Relaxed structures from a DFT study of the etch step (*N)(*O)2Si(NH2) + HF(g) → (*N)(*O)2SiF + NH3(g) (HF replacing NH2) on amorphous Si2N2O with 1.7 NH2, 3.4 OH and 3.4 NH per nm²

They can include metastable forms, forms that only their symmetry keeps from distorting, and reference structures, such as a clean host or a free molecule. Many lattices were held, and may come from another functional. Learned potentials proposed many of the starting structures, and made any amorphous part.

A slab (1 F, 25 H, 38 N, 18 O and 35 Si atoms), relaxed in r2SCAN+rVV10 with the first 43 atoms held:
117
Lattice="10.922 0 0 0.0679 10.7905 0 0 0 27.5" pbc="T T F"
H 0.708 9.594 6
H 10.115 7.177 6.79
N 0.896 10.101 6.853
H 7.609 5.787 6.981
H 4.85 7.588 7.139
H 3.106 3.447 7.18
H 0.412 4.178 7.151
H 6.426 8.573 7.28
H 3.903 5.499 7.486
H 7.761 3.693 7.649
O 9.733 1.228 7.785
H 4.053 0.94 7.923
N 7.094 8.241 7.956
Si 10.594 10.637 7.956
N 2.712 3.195 8.079
Si 4.576 6.609 8.206
Si 7.427 6.565 8.23
Si 10.137 7.73 8.165
N 9.49 9.339 8.226
N 7.232 0.273 8.261
Si 1.631 9.395 8.302
H 3.095 9.39 8.338
N 7.762 3.069 8.437
Si 1.142 3.917 8.402
H 6.286 0.528 8.525
Si 8.35 1.501 8.583
N 0.922 7.84 8.628
Si 3.59 1.934 8.909
Si 7.85 9.495 8.861
N 6.018 6.035 9.082
N 8.939 6.819 9.06
N 0.775 10.541 9.269
N 3.588 7.161 9.469
O 0.424 2.97 9.571
N 1.164 5.246 9.554
Si 1.85 6.815 9.665
O 4.874 2.335 9.835
O 2.588 1.441 10.069
Si 8.107 3.356 10.133
N 8.503 1.684 10.305
N 9.365 4.446 10.44
Si 9.002 6.091 10.548
Si 0.161 4.258 10.594
Si 1.454 0.442 10.61
N 7.655 9.661 10.611
Si 6.163 5.467 10.728
N 6.688 3.829 10.954
Si 3.832 7.171 11.187
Si 7.774 0.538 11.259
Si 5.569 2.569 11.285
O 10.336 6.607 11.292
N 2.102 7.254 11.347
O 2.448 10.035 11.273
N 7.523 6.308 11.39
O 4.794 5.884 11.497
N 0.424 1.039 11.886
N 6.275 1.118 11.973
O 4.396 8.364 12.14
Si 1.802 8.778 12.066
N 0.132 9.105 12.074
O 4.591 3.367 12.285
N 0.408 4.02 12.325
Si 7.965 9.209 12.316
N 8.8 10.726 12.541
Si 10.423 7.638 12.556
Si 10.469 10.61 12.691
Si 0.81 2.417 12.872
Si 8.002 6.41 13.034
N 8.823 7.913 12.971
N 2.438 2.232 13.304
Si 5.918 0.172 13.434
N 6.632 9.337 13.405
Si 3.656 3.381 13.574
Si 10.736 5.074 13.722
N 0.362 6.741 13.708
N 2.311 8.671 13.715
Si 3.983 8.972 13.653
N 4.308 10.683 13.722
N 8.975 5.158 13.77
O 3.172 4.828 14.088
O 10.895 2.142 14.274
N 6.856 6.459 14.285
O 10.731 10.463 14.313
Si 3.233 1.118 14.371
O 6.584 0.981 14.721
Si 6.446 8.105 14.693
N 4.358 2.424 14.847
O 6.821 3.697 14.824
Si 1.377 7.67 14.78
Si 7.688 5.082 15.002
N 4.779 8.229 14.957
N 0.62 4.562 15.146
Si 0.333 0.873 15.249
Si 6 2.386 15.295
H 4.251 7.482 15.408
N 2.032 0.65 15.477
Si 2.249 5.012 15.458
H 0.309 3.713 15.593
H 10.798 9.096 15.55
N 2.363 6.677 15.78
O 0.528 8.481 15.914
O 7.408 8.467 15.971
H 7.586 9.401 16.114
H 2.301 10.705 16.147
H 3.294 3.336 16.411
N 8.026 5.291 16.638
O 10.582 0.915 16.695
O 2.842 4.145 16.7
H 2.199 6.909 16.756
H 9.8 1.459 16.92
H 8.354 6.204 16.928
N 6.242 2.326 17.038
H 8.478 4.542 17.151
H 7.623 2.372 17.282
F 8.659 2.509 17.425
H 5.828 1.52 17.498
H 5.892 3.162 17.505

A slab (1 F, 25 H, 38 N, 18 O and 35 Si atoms), relaxed in r2SCAN+rVV10 with the first 43 atoms held:
117
Lattice="10.922 0 0 0.0679 10.7905 0 0 0 27.5" pbc="T T F"
H 0.708 9.594 6
H 10.115 7.177 6.79
N 0.896 10.101 6.853
H 7.609 5.787 6.981
H 4.85 7.588 7.139
H 3.106 3.447 7.18
H 0.412 4.178 7.151
H 6.426 8.573 7.28
H 3.903 5.499 7.486
H 7.761 3.693 7.649
O 9.733 1.228 7.785
H 4.053 0.94 7.923
N 7.094 8.241 7.956
Si 10.594 10.637 7.956
N 2.712 3.195 8.079
Si 4.576 6.609 8.206
Si 7.427 6.565 8.23
Si 10.137 7.73 8.165
N 9.49 9.339 8.226
N 7.232 0.273 8.261
Si 1.631 9.395 8.302
H 3.095 9.39 8.338
N 7.762 3.069 8.437
Si 1.142 3.917 8.402
H 6.286 0.528 8.525
Si 8.35 1.501 8.583
N 0.922 7.84 8.628
Si 3.59 1.934 8.909
Si 7.85 9.495 8.861
N 6.018 6.035 9.082
N 8.939 6.819 9.06
N 0.775 10.541 9.269
N 3.588 7.161 9.469
O 0.424 2.97 9.571
N 1.164 5.246 9.554
Si 1.85 6.815 9.665
O 4.874 2.335 9.835
O 2.588 1.441 10.069
Si 8.107 3.356 10.133
N 8.503 1.684 10.305
N 9.365 4.446 10.44
Si 9.002 6.091 10.548
Si 0.161 4.258 10.594
Si 1.462 0.435 10.607
N 7.655 9.656 10.613
Si 6.16 5.461 10.726
N 6.684 3.827 10.953
Si 3.835 7.17 11.186
Si 7.76 0.538 11.252
Si 5.567 2.561 11.298
O 10.335 6.608 11.294
N 2.104 7.251 11.348
O 2.454 10.028 11.269
N 7.517 6.314 11.381
O 4.79 5.878 11.497
N 0.443 1.038 11.889
N 6.259 1.098 11.953
O 4.403 8.365 12.134
Si 1.807 8.775 12.068
N 0.138 9.109 12.075
O 4.622 3.347 12.35
N 0.439 4.014 12.314
Si 7.954 9.22 12.328
N 8.799 10.735 12.533
Si 10.419 7.647 12.553
Si 10.465 10.615 12.677
Si 0.849 2.413 12.869
Si 8 6.418 13.017
N 8.819 7.92 12.972
N 2.461 2.222 13.354
N 6.634 9.346 13.434
Si 5.923 0.212 13.472
Si 3.997 8.974 13.649
Si 3.698 3.348 13.652
Si 10.747 5.081 13.671
N 9.001 5.161 13.698
N 0.37 6.746 13.695
N 2.322 8.663 13.717
N 4.306 10.677 13.751
O 3.194 4.798 14.167
O 10.909 2.138 14.26
N 6.885 6.431 14.3
O 10.718 10.46 14.309
Si 3.254 1.108 14.436
O 6.556 1.074 14.685
Si 6.447 8.085 14.701
O 7.017 3.598 14.845
Si 1.386 7.66 14.772
N 4.358 2.399 14.95
N 4.777 8.193 14.942
Si 7.773 5.036 14.953
N 0.562 4.564 15.124
Si 0.332 0.866 15.227
H 4.235 7.461 15.398
N 2.012 0.656 15.531
Si 6.018 2.448 15.509
H 0.289 3.661 15.481
Si 2.182 4.985 15.472
H 10.809 9.09 15.505
N 2.334 6.648 15.803
O 0.526 8.477 15.898
O 7.366 8.422 16.02
H 2.266 10.703 16.197
H 7.302 9.332 16.329
H 3.059 3.235 16.449
H 4.939 4.774 16.369
H 9.532 0.936 16.626
N 8.19 5.319 16.584
O 10.493 0.976 16.654
O 2.658 4.074 16.738
N 5.465 4.03 16.822
H 8.458 6.276 16.791
H 2.119 6.887 16.767
F 6.478 1.834 16.941
H 8.836 4.679 17.029
H 6.328 4.449 17.18
H 4.899 3.729 17.61

A slab (1 F, 25 H, 38 N, 18 O and 35 Si atoms), relaxed in r2SCAN+rVV10 with the first 43 atoms held:
117
Lattice="10.922 0 0 0.0679 10.7905 0 0 0 27.5" pbc="T T F"
H 0.708 9.594 6
H 10.115 7.177 6.79
N 0.896 10.101 6.853
H 7.609 5.787 6.981
H 4.85 7.588 7.139
H 3.106 3.447 7.18
H 0.412 4.178 7.151
H 6.426 8.573 7.28
H 3.903 5.499 7.486
H 7.761 3.693 7.649
O 9.733 1.228 7.785
H 4.053 0.94 7.923
N 7.094 8.241 7.956
Si 10.594 10.637 7.956
N 2.712 3.195 8.079
Si 4.576 6.609 8.206
Si 7.427 6.565 8.23
Si 10.137 7.73 8.165
N 9.49 9.339 8.226
N 7.232 0.273 8.261
Si 1.631 9.395 8.302
H 3.095 9.39 8.338
N 7.762 3.069 8.437
Si 1.142 3.917 8.402
H 6.286 0.528 8.525
Si 8.35 1.501 8.583
N 0.922 7.84 8.628
Si 3.59 1.934 8.909
Si 7.85 9.495 8.861
N 6.018 6.035 9.082
N 8.939 6.819 9.06
N 0.775 10.541 9.269
N 3.588 7.161 9.469
O 0.424 2.97 9.571
N 1.164 5.246 9.554
Si 1.85 6.815 9.665
O 4.874 2.335 9.835
O 2.588 1.441 10.069
Si 8.107 3.356 10.133
N 8.503 1.684 10.305
N 9.365 4.446 10.44
Si 9.002 6.091 10.548
Si 0.161 4.258 10.594
Si 1.457 0.441 10.608
N 7.653 9.659 10.61
Si 6.163 5.467 10.729
N 6.686 3.829 10.956
Si 3.831 7.175 11.187
Si 7.766 0.539 11.257
Si 5.558 2.574 11.293
O 10.337 6.608 11.287
N 2.1 7.255 11.346
O 2.451 10.033 11.263
N 7.525 6.307 11.391
O 4.797 5.893 11.499
N 0.437 1.042 11.89
N 6.265 1.114 11.971
O 4.387 8.372 12.138
Si 1.801 8.781 12.06
N 0.13 9.109 12.067
O 4.585 3.384 12.292
N 0.422 4.02 12.322
Si 7.963 9.205 12.315
N 8.797 10.726 12.536
Si 10.426 7.639 12.55
Si 10.466 10.615 12.679
Si 0.84 2.422 12.872
Si 8.013 6.408 13.032
N 8.827 7.912 12.973
N 2.458 2.24 13.335
Si 5.92 0.162 13.436
N 6.627 9.318 13.399
Si 3.687 3.384 13.617
Si 10.757 5.073 13.72
N 0.368 6.742 13.697
N 2.301 8.684 13.71
Si 3.973 8.976 13.652
N 4.31 10.678 13.742
N 8.991 5.156 13.771
O 3.209 4.822 14.162
O 10.91 2.145 14.268
N 6.865 6.44 14.283
O 10.72 10.471 14.308
Si 3.259 1.131 14.408
O 6.635 0.952 14.703
Si 6.428 8.082 14.685
N 4.419 2.397 14.833
Si 1.373 7.676 14.771
O 6.878 3.654 14.859
N 4.765 8.206 14.942
Si 7.703 5.061 14.986
Si 0.355 0.871 15.226
N 0.623 4.566 15.151
Si 6.036 2.342 15.301
H 4.222 7.471 15.397
N 2.034 0.66 15.503
Si 2.247 5.016 15.512
H 10.776 9.093 15.496
H 0.339 3.691 15.564
N 2.36 6.702 15.779
O 0.493 8.482 15.89
O 7.364 8.434 15.989
H 2.307 10.742 16.2
H 7.286 9.34 16.302
N 8.028 5.299 16.635
H 9.577 0.845 16.65
O 10.531 0.958 16.664
H 2.165 6.933 16.749
O 2.697 4.165 16.795
F 6.234 2.217 16.882
H 8.446 6.188 16.884
H 3.604 4.342 17.186
H 8.446 4.548 17.169
H 5.919 4.994 17.562
N 5.072 4.674 18.034
H 5.308 3.784 18.46
H 4.887 5.33 18.786

A slab (1 F, 25 H, 38 N, 18 O and 35 Si atoms), relaxed in r2SCAN+rVV10 with the first 43 atoms held:
117
Lattice="10.922 0 0 0.0679 10.7905 0 0 0 27.5" pbc="T T F"
H 0.708 9.594 6
H 10.115 7.177 6.79
N 0.896 10.101 6.853
H 7.609 5.787 6.981
H 4.85 7.588 7.139
H 3.106 3.447 7.18
H 0.412 4.178 7.151
H 6.426 8.573 7.28
H 3.903 5.499 7.486
H 7.761 3.693 7.649
O 9.733 1.228 7.785
H 4.053 0.94 7.923
N 7.094 8.241 7.956
Si 10.594 10.637 7.956
N 2.712 3.195 8.079
Si 4.576 6.609 8.206
Si 7.427 6.565 8.23
Si 10.137 7.73 8.165
N 9.49 9.339 8.226
N 7.232 0.273 8.261
Si 1.631 9.395 8.302
H 3.095 9.39 8.338
N 7.762 3.069 8.437
Si 1.142 3.917 8.402
H 6.286 0.528 8.525
Si 8.35 1.501 8.583
N 0.922 7.84 8.628
Si 3.59 1.934 8.909
Si 7.85 9.495 8.861
N 6.018 6.035 9.082
N 8.939 6.819 9.06
N 0.775 10.541 9.269
N 3.588 7.161 9.469
O 0.424 2.97 9.571
N 1.164 5.246 9.554
Si 1.85 6.815 9.665
O 4.874 2.335 9.835
O 2.588 1.441 10.069
Si 8.107 3.356 10.133
N 8.503 1.684 10.305
N 9.365 4.446 10.44
Si 9.002 6.091 10.548
Si 0.161 4.258 10.594
Si 1.454 0.442 10.61
N 7.658 9.653 10.614
Si 6.161 5.465 10.728
N 6.687 3.827 10.954
Si 3.833 7.177 11.187
Si 7.775 0.531 11.252
Si 5.572 2.562 11.286
O 10.338 6.61 11.287
N 2.102 7.258 11.347
O 2.448 10.036 11.272
N 7.521 6.306 11.388
O 4.793 5.887 11.498
N 0.429 1.041 11.888
N 6.269 1.101 11.953
O 4.396 8.375 12.136
Si 1.801 8.782 12.067
N 0.131 9.109 12.084
O 4.616 3.36 12.311
N 0.418 4.02 12.321
Si 7.966 9.209 12.329
N 8.801 10.728 12.538
Si 10.422 7.638 12.553
Si 10.469 10.616 12.7
Si 0.824 2.417 12.87
Si 7.997 6.406 13.032
N 8.823 7.906 12.974
N 2.451 2.232 13.31
Si 5.931 0.179 13.436
N 6.642 9.338 13.43
Si 3.666 3.382 13.59
Si 10.743 5.07 13.711
N 0.363 6.738 13.701
N 2.31 8.679 13.715
Si 3.984 8.977 13.653
N 4.32 10.688 13.742
N 8.978 5.146 13.754
O 3.171 4.829 14.094
O 10.903 2.157 14.269
N 6.873 6.453 14.299
O 10.728 10.483 14.324
Si 3.24 1.122 14.389
O 6.615 1.048 14.66
Si 6.444 8.105 14.718
Si 1.371 7.676 14.774
N 4.354 2.436 14.88
N 4.77 8.211 14.943
O 6.79 3.755 15.036
Si 7.739 5.094 15.023
N 0.61 4.573 15.151
Si 0.332 0.895 15.256
Si 5.994 2.375 15.346
H 4.236 7.469 15.394
N 2.03 0.657 15.486
Si 2.244 5.02 15.462
H 10.786 9.111 15.527
H 0.313 3.709 15.579
N 2.353 6.685 15.78
O 0.492 8.472 15.897
O 7.33 8.546 16.019
H 2.298 10.726 16.172
H 3.298 3.351 16.406
N 8.304 5.383 16.597
H 9.171 5.907 16.649
H 7.631 7.816 16.574
O 10.601 0.983 16.707
O 2.833 4.151 16.704
H 2.204 6.924 16.756
H 9.782 1.469 16.927
N 6.214 2.093 17.069
H 8.382 4.574 17.207
H 5.991 1.139 17.342
H 7.599 2.297 17.342
F 8.607 2.52 17.494
H 5.701 2.723 17.679

A slab (1 F, 25 H, 38 N, 18 O and 35 Si atoms), relaxed in r2SCAN+rVV10 with the first 43 atoms held:
117
Lattice="10.922 0 0 0.0679 10.7905 0 0 0 27.5" pbc="T T F"
H 0.708 9.594 6
H 10.115 7.177 6.79
N 0.896 10.101 6.853
H 7.609 5.787 6.981
H 4.85 7.588 7.139
H 3.106 3.447 7.18
H 0.412 4.178 7.151
H 6.426 8.573 7.28
H 3.903 5.499 7.486
H 7.761 3.693 7.649
O 9.733 1.228 7.785
H 4.053 0.94 7.923
N 7.094 8.241 7.956
Si 10.594 10.637 7.956
N 2.712 3.195 8.079
Si 4.576 6.609 8.206
Si 7.427 6.565 8.23
Si 10.137 7.73 8.165
N 9.49 9.339 8.226
N 7.232 0.273 8.261
Si 1.631 9.395 8.302
H 3.095 9.39 8.338
N 7.762 3.069 8.437
Si 1.142 3.917 8.402
H 6.286 0.528 8.525
Si 8.35 1.501 8.583
N 0.922 7.84 8.628
Si 3.59 1.934 8.909
Si 7.85 9.495 8.861
N 6.018 6.035 9.082
N 8.939 6.819 9.06
N 0.775 10.541 9.269
N 3.588 7.161 9.469
O 0.424 2.97 9.571
N 1.164 5.246 9.554
Si 1.85 6.815 9.665
O 4.874 2.335 9.835
O 2.588 1.441 10.069
Si 8.107 3.356 10.133
N 8.503 1.684 10.305
N 9.365 4.446 10.44
Si 9.002 6.091 10.548
Si 0.161 4.258 10.594
Si 1.455 0.44 10.61
N 7.659 9.656 10.609
Si 6.164 5.467 10.729
N 6.689 3.829 10.955
Si 3.832 7.171 11.188
Si 7.774 0.535 11.255
Si 5.57 2.567 11.285
O 10.334 6.613 11.29
N 2.101 7.254 11.347
O 2.448 10.034 11.274
N 7.524 6.311 11.392
O 4.793 5.883 11.497
N 0.427 1.038 11.889
N 6.27 1.108 11.959
O 4.394 8.363 12.144
Si 1.804 8.777 12.07
N 0.134 9.106 12.089
O 4.6 3.362 12.297
N 0.407 4.019 12.324
Si 7.965 9.204 12.313
N 8.799 10.723 12.538
Si 10.426 7.634 12.56
Si 10.468 10.613 12.695
Si 0.816 2.419 12.87
Si 8 6.41 13.038
N 8.826 7.913 12.985
N 2.443 2.229 13.307
Si 5.921 0.169 13.428
N 6.632 9.331 13.398
Si 3.661 3.378 13.583
Si 10.731 5.067 13.726
N 0.368 6.729 13.701
N 2.31 8.667 13.718
Si 3.982 8.969 13.66
N 4.311 10.679 13.729
N 8.969 5.156 13.779
O 3.17 4.823 14.097
O 10.894 2.151 14.268
N 6.854 6.47 14.284
O 10.716 10.481 14.326
Si 3.238 1.116 14.379
O 6.599 1.002 14.682
Si 6.437 8.118 14.703
O 6.804 3.711 14.846
Si 1.376 7.66 14.777
N 4.357 2.422 14.862
Si 7.676 5.093 15.013
N 4.771 8.222 14.965
N 0.614 4.558 15.15
Si 0.332 0.896 15.256
Si 6.005 2.38 15.297
H 4.246 7.466 15.403
H 10.888 9.181 15.449
N 2.029 0.654 15.48
Si 2.243 5.006 15.466
H 0.291 3.723 15.614
N 2.352 6.671 15.787
O 0.496 8.486 15.876
H 8.154 8.961 15.867
O 7.295 8.559 16.029
H 2.298 10.73 16.172
H 3.298 3.336 16.417
N 8.015 5.317 16.645
O 10.587 0.946 16.702
O 2.835 4.138 16.708
H 2.206 6.913 16.762
H 9.803 1.494 16.925
H 8.306 6.239 16.944
N 6.27 2.248 17.033
H 8.462 4.577 17.172
H 7.641 2.377 17.253
H 5.96 1.365 17.429
F 8.678 2.561 17.382
H 5.848 3.002 17.57

A slab (1 F, 25 H, 38 N, 18 O and 35 Si atoms), relaxed in r2SCAN+rVV10 with the first 43 atoms held:
117
Lattice="10.922 0 0 0.0679 10.7905 0 0 0 27.5" pbc="T T F"
H 0.708 9.594 6
H 10.115 7.177 6.79
N 0.896 10.101 6.853
H 7.609 5.787 6.981
H 4.85 7.588 7.139
H 3.106 3.447 7.18
H 0.412 4.178 7.151
H 6.426 8.573 7.28
H 3.903 5.499 7.486
H 7.761 3.693 7.649
O 9.733 1.228 7.785
H 4.053 0.94 7.923
N 7.094 8.241 7.956
Si 10.594 10.637 7.956
N 2.712 3.195 8.079
Si 4.576 6.609 8.206
Si 7.427 6.565 8.23
Si 10.137 7.73 8.165
N 9.49 9.339 8.226
N 7.232 0.273 8.261
Si 1.631 9.395 8.302
H 3.095 9.39 8.338
N 7.762 3.069 8.437
Si 1.142 3.917 8.402
H 6.286 0.528 8.525
Si 8.35 1.501 8.583
N 0.922 7.84 8.628
Si 3.59 1.934 8.909
Si 7.85 9.495 8.861
N 6.018 6.035 9.082
N 8.939 6.819 9.06
N 0.775 10.541 9.269
N 3.588 7.161 9.469
O 0.424 2.97 9.571
N 1.164 5.246 9.554
Si 1.85 6.815 9.665
O 4.874 2.335 9.835
O 2.588 1.441 10.069
Si 8.107 3.356 10.133
N 8.503 1.684 10.305
N 9.365 4.446 10.44
Si 9.002 6.091 10.548
Si 0.161 4.258 10.594
Si 1.455 0.441 10.61
N 7.655 9.661 10.611
Si 6.163 5.467 10.729
N 6.688 3.829 10.954
Si 3.832 7.171 11.187
Si 7.774 0.538 11.259
Si 5.569 2.569 11.285
O 10.336 6.608 11.291
N 2.102 7.254 11.347
O 2.448 10.034 11.272
N 7.523 6.308 11.39
O 4.793 5.884 11.496
N 0.424 1.039 11.886
N 6.274 1.118 11.973
O 4.396 8.365 12.14
Si 1.801 8.778 12.067
N 0.132 9.105 12.075
O 4.591 3.367 12.285
N 0.408 4.02 12.325
Si 7.965 9.208 12.316
N 8.8 10.727 12.541
Si 10.423 7.637 12.556
Si 10.469 10.61 12.692
Si 0.811 2.418 12.871
Si 8.002 6.41 13.035
N 8.823 7.912 12.973
N 2.439 2.232 13.304
Si 5.918 0.171 13.433
N 6.632 9.336 13.404
Si 3.657 3.381 13.574
Si 10.735 5.073 13.723
N 0.363 6.74 13.707
N 2.311 8.671 13.715
Si 3.982 8.972 13.653
N 4.307 10.682 13.721
N 8.975 5.158 13.771
O 3.172 4.828 14.088
O 10.896 2.145 14.274
N 6.855 6.459 14.286
O 10.729 10.467 14.316
Si 3.234 1.118 14.372
O 6.584 0.98 14.721
Si 6.446 8.106 14.694
N 4.36 2.423 14.846
O 6.821 3.697 14.836
Si 1.377 7.669 14.78
Si 7.689 5.083 15.005
N 4.779 8.23 14.957
N 0.621 4.562 15.146
Si 0.333 0.878 15.25
Si 6.001 2.383 15.298
H 4.249 7.487 15.414
N 2.032 0.652 15.478
Si 2.25 5.012 15.459
H 10.805 9.105 15.54
H 0.309 3.715 15.597
N 2.363 6.677 15.781
O 0.525 8.481 15.91
O 7.408 8.474 15.971
H 7.622 9.406 16.076
H 2.301 10.709 16.151
H 3.293 3.332 16.409
N 8.037 5.295 16.637
O 10.58 0.921 16.695
O 2.846 4.143 16.699
H 2.199 6.909 16.756
H 9.801 1.467 16.926
H 8.389 6.2 16.922
N 6.239 2.31 17.042
H 8.471 4.538 17.153
H 7.623 2.369 17.291
F 8.656 2.511 17.44
H 5.842 1.489 17.49
H 5.873 3.131 17.521

A slab (1 F, 25 H, 38 N, 18 O and 35 Si atoms), relaxed in r2SCAN+rVV10 with the first 43 atoms held:
117
Lattice="10.922 0 0 0.0679 10.7905 0 0 0 27.5" pbc="T T F"
H 0.708 9.594 6
H 10.115 7.177 6.79
N 0.896 10.101 6.853
H 7.609 5.787 6.981
H 4.85 7.588 7.139
H 3.106 3.447 7.18
H 0.412 4.178 7.151
H 6.426 8.573 7.28
H 3.903 5.499 7.486
H 7.761 3.693 7.649
O 9.733 1.228 7.785
H 4.053 0.94 7.923
N 7.094 8.241 7.956
Si 10.594 10.637 7.956
N 2.712 3.195 8.079
Si 4.576 6.609 8.206
Si 7.427 6.565 8.23
Si 10.137 7.73 8.165
N 9.49 9.339 8.226
N 7.232 0.273 8.261
Si 1.631 9.395 8.302
H 3.095 9.39 8.338
N 7.762 3.069 8.437
Si 1.142 3.917 8.402
H 6.286 0.528 8.525
Si 8.35 1.501 8.583
N 0.922 7.84 8.628
Si 3.59 1.934 8.909
Si 7.85 9.495 8.861
N 6.018 6.035 9.082
N 8.939 6.819 9.06
N 0.775 10.541 9.269
N 3.588 7.161 9.469
O 0.424 2.97 9.571
N 1.164 5.246 9.554
Si 1.85 6.815 9.665
O 4.874 2.335 9.835
O 2.588 1.441 10.069
Si 8.107 3.356 10.133
N 8.503 1.684 10.305
N 9.365 4.446 10.44
Si 9.002 6.091 10.548
Si 0.161 4.258 10.594
Si 1.458 0.439 10.609
N 7.656 9.653 10.608
Si 6.163 5.465 10.729
N 6.687 3.827 10.953
Si 7.771 0.531 11.247
Si 3.832 7.169 11.189
Si 5.571 2.563 11.284
O 10.337 6.606 11.292
N 2.102 7.252 11.348
O 2.451 10.031 11.269
N 7.522 6.307 11.394
O 4.792 5.88 11.496
N 0.434 1.039 11.889
N 6.262 1.097 11.941
O 4.392 8.361 12.146
Si 1.804 8.778 12.067
N 0.134 9.106 12.071
O 4.614 3.35 12.315
N 0.415 4.018 12.324
Si 7.963 9.208 12.317
N 8.799 10.727 12.53
Si 10.424 7.64 12.554
Si 10.467 10.611 12.684
Si 0.824 2.417 12.874
Si 8.002 6.415 13.038
N 8.824 7.915 12.972
N 2.448 2.237 13.327
Si 5.909 0.167 13.41
N 6.627 9.332 13.4
Si 3.673 3.378 13.6
Si 10.744 5.076 13.716
N 0.362 6.743 13.706
N 2.309 8.673 13.718
Si 3.982 8.972 13.66
N 4.3 10.686 13.729
N 8.982 5.157 13.764
O 3.193 4.829 14.105
O 10.9 2.139 14.272
N 6.868 6.464 14.303
O 10.716 10.46 14.31
Si 3.235 1.121 14.399
O 6.59 1.005 14.649
Si 6.456 8.12 14.716
O 6.85 3.689 14.836
Si 1.372 7.673 14.781
N 4.363 2.424 14.892
Si 7.705 5.082 14.997
N 4.783 8.234 14.962
N 0.621 4.563 15.145
Si 0.319 0.863 15.246
Si 6.023 2.376 15.301
H 4.258 7.495 15.429
N 2.017 0.664 15.501
H 0.362 3.662 15.518
Si 2.251 5.018 15.464
H 10.765 9.073 15.54
N 2.354 6.682 15.786
O 0.514 8.483 15.91
O 7.408 8.458 15.996
H 2.28 10.719 16.174
H 7.496 9.371 16.311
H 3.363 3.385 16.41
N 8.08 5.284 16.64
O 10.532 0.954 16.681
O 2.829 4.142 16.705
H 9.597 0.699 16.806
H 2.182 6.909 16.761
H 8.243 6.25 16.907
N 6.34 2.204 17.02
H 7.328 1.095 17.125
H 8.797 4.699 17.052
F 7.964 0.289 17.168
H 6.671 3.068 17.446
H 5.554 1.876 17.574

A slab (24 H, 38 N, 18 O and 35 Si atoms), relaxed in r2SCAN+rVV10 with the first 43 atoms held:
115
Lattice="10.922 0 0 0.0679 10.7905 0 0 0 27.5" pbc="T T F"
H 0.708 9.594 6
H 10.115 7.177 6.79
N 0.896 10.101 6.853
H 7.609 5.787 6.981
H 4.85 7.588 7.139
H 3.106 3.447 7.18
H 0.412 4.178 7.151
H 6.426 8.573 7.28
H 3.903 5.499 7.486
H 7.761 3.693 7.649
O 9.733 1.228 7.785
H 4.053 0.94 7.923
N 7.094 8.241 7.956
Si 10.594 10.637 7.956
N 2.712 3.195 8.079
Si 4.576 6.609 8.206
Si 7.427 6.565 8.23
Si 10.137 7.73 8.165
N 9.49 9.339 8.226
N 7.232 0.273 8.261
Si 1.631 9.395 8.302
H 3.095 9.39 8.338
N 7.762 3.069 8.437
Si 1.142 3.917 8.402
H 6.286 0.528 8.525
Si 8.35 1.501 8.583
N 0.922 7.84 8.628
Si 3.59 1.934 8.909
Si 7.85 9.495 8.861
N 6.018 6.035 9.082
N 8.939 6.819 9.06
N 0.775 10.541 9.269
N 3.588 7.161 9.469
O 0.424 2.97 9.571
N 1.164 5.246 9.554
Si 1.85 6.815 9.665
O 4.874 2.335 9.835
O 2.588 1.441 10.069
Si 8.107 3.356 10.133
N 8.503 1.684 10.305
N 9.365 4.446 10.44
Si 9.002 6.091 10.548
Si 0.161 4.258 10.594
Si 1.458 0.439 10.608
N 7.653 9.66 10.61
Si 6.164 5.466 10.73
N 6.687 3.828 10.954
Si 3.831 7.171 11.188
Si 7.767 0.539 11.257
Si 5.567 2.568 11.288
O 10.336 6.609 11.29
N 2.101 7.253 11.347
O 2.45 10.032 11.269
N 7.523 6.309 11.391
O 4.794 5.885 11.497
N 0.433 1.04 11.887
N 6.267 1.112 11.972
O 4.388 8.367 12.141
Si 1.803 8.778 12.066
N 0.133 9.108 12.074
O 4.591 3.363 12.291
N 0.418 4.022 12.321
Si 7.959 9.209 12.315
N 8.797 10.727 12.537
Si 10.423 7.64 12.554
Si 10.465 10.613 12.681
Si 0.829 2.422 12.865
Si 8.008 6.413 13.035
N 8.824 7.916 12.972
N 2.447 2.235 13.329
Si 5.911 0.172 13.44
N 6.623 9.331 13.399
Si 3.682 3.372 13.599
Si 10.741 5.073 13.718
N 0.361 6.742 13.705
N 2.305 8.674 13.717
Si 3.978 8.972 13.656
N 4.298 10.68 13.738
N 8.98 5.154 13.762
O 3.196 4.822 14.106
O 10.894 2.149 14.258
N 6.869 6.457 14.292
O 10.713 10.47 14.313
Si 3.242 1.125 14.404
O 6.587 0.963 14.722
Si 6.441 8.099 14.691
O 6.807 3.685 14.796
Si 1.375 7.668 14.779
N 4.378 2.411 14.869
Si 7.682 5.052 14.981
N 4.774 8.217 14.953
N 0.626 4.562 15.142
Si 0.332 0.882 15.225
Si 6.032 2.365 15.358
H 4.246 7.47 15.405
N 2.015 0.666 15.508
Si 2.257 5.009 15.463
H 10.79 9.091 15.518
H 0.336 3.693 15.563
N 2.359 6.677 15.779
O 0.516 8.485 15.905
O 7.394 8.482 15.972
H 7.448 9.426 16.156
H 2.275 10.708 16.168
H 3.374 3.385 16.443
H 9.55 1.062 16.648
N 8.053 5.221 16.619
O 10.51 1 16.66
O 2.828 4.142 16.712
H 2.211 6.912 16.757
H 8.514 6.07 16.919
N 6.362 2.302 17.032
H 8.365 4.421 17.151
H 6.017 1.52 17.571
H 6.246 3.158 17.559
